r2SCAN on HSE06 geometries predicts that the Si–N complex (SiLa–NO) in A-type La2O3 (charge -1, spin 1/2, on the O site with 4 La at a mean 2.39 Å, about C1 symmetry, nucleus: La with 7 O at 2.32 to 2.74 Å, 6.71 Å from the atom with the most spin) (remark: this charge is never the stable one; the cell is far too small for this state) has a ∫(ρ↑ − ρ↓) dV over the atom's Voronoi cell of 0.007 electrons. rev-vdW-DF2 predicts that the band of the umbrella of CH3 bonded to Ge (one mode per cell) at the reacting site after the step GeH3CH3(g) → GeH2CH3* + H* (at the two atoms of one dimer (bare Si and bare Si)) on clean Si(001)-2×1 (2.4 nm² cell) (remark: the product may have lower forms) has an ω_harm of 1216 1/cm. LDA on r2SCAN+rVV10 geometries gives a RuAl(110)/FE-Hf0.5Zr0.5O2(001) (Pca2_1)/RuAl(110) junction at zero bias (short circuit) (8 cation planes thick, ordered alloy, CsCl-type RuAl strained to fit the film, abrupt single-domain model, polarization counted from cubic fluorite, with 1/2 O removed for each outermost cation at its top interface, polarized away from the top interface) (remark: not checked against measurements; includes any change in the interface's reconstruction) an uncorrected reaction energy for oxygen loss from the stoichiometric interface, referred to O2 at 0 K of 4.07 eV per O removed. LC-ωPBE-D3(BJ)/SMD//B3LYP-D4 gives germanium-silicon bond oxidation by an aqueous etchant of H2O2 plus HF in the Ge(OH)3-SiH3 cluster used to model SiGe (multi-step oxidation pathway, 3 extra explicit waters, 1 mol L⁻¹ pre-associated etchant) (remark: this method missed its lab check; no saddle was found, so a constrained structure stands in for it) a relative free energy of TS2 at 25 °C (Ge-Si cleavage, separated reactants taken as zero) of 42.1 kJ mol⁻¹. HSE06 predicts that an In antisite on the P site (InP) in zinc-blende InP (total magnetization (μB): 2 for q = 0, 1 for q = -1) (remark: such values missed their lab check) has a reorganisation energy λ for q = 0, starting at the q = -1 equilibrium geometry of 0.24 eV, a Huang-Rhys parameter for charge state 0, from the relaxed geometry of charge state -1 of 17, a 1D effective phonon energy ħΩ, charge 0, 0/-1 CCD of 13 meV, a reorganisation energy λ for q = -1, starting at the q = 0 equilibrium geometry of 0.26 eV, a Huang-Rhys parameter for charge state -1, from the relaxed geometry of charge state 0 of 17 and a 1D effective phonon energy ħΩ, charge -1, 0/-1 CCD of 14 meV. r2SCAN on HSE06 geometries gives Co incorporated on the Hf sublattice (CoHf) in ordered Hf0.5Zr0.5O2 in Pc (polar orthorhombic phase, Hf and Zr in alternate (001) planes, charge -1, spin 2, about C1 symmetry, nucleus: Hf with 7 O at 2.02 to 2.31 Å, 3.7 Å from the atom with the most spin) a ∫(ρ↑ − ρ↓) dV over the atom's Voronoi cell of 0.005 electrons. rev-vdW-DF2 predicts that O atom adsorbed on Mo(321) at a (CH3)3CN precoverage of 3.0 nm⁻² (slab cell with a surface area of 1.67 nm²) (remark: this method missed its lab check on clean surfaces; the layer has a lower arrangement that the search missed; the search may have missed a lower arrangement of the layer) has a formation energy ΔEf with respect to gaseous H2O and H2 of -1.80 eV. r2SCAN on HSE06 geometries predicts that the H–La complex (H_i–La_Hf) in o-HfO2 in Pca21 (charge +1, spin 1/2, about C1 symmetry, nucleus: Hf with 7 O at 2.02 to 2.24 Å, 2.11 Å from the atom with the most spin) (remark: a lower, rearranged state exists; the electron may be partly the host's own; the isotropic part lacks core polarization) has a Hf-177 isotropic HFCC of -21.6 MHz and a ¹⁷⁷Hf anisotropic hyperfine parameter b (A∥ = a + 2b) of -0.87 MHz.